* Ni9Ga2Sb (P4/mmm): r2SCAN ΔEf -0.2 eV/atom
* tetragonal ScRh2Ga (#123): r2SCAN ΔEf -1.0 eV/atom